Computed values

With r2SCAN+rVV10 on rescaled r2SCAN geometries, we obtain for the bound C–vacancy pair, with the vacancy on the Si site, in orthorhombic nickel monosilicide [#62] (C next to 5 Ni) (remark: not checked against measurements) a binding energy of interstitial C to the vacancy (positive if they attract, without zero-point energy) of 1.62 eV and a binding energy of interstitial C to the vacancy (positive if they attract, with zero-point energy from r2SCAN) of 1.66 eV.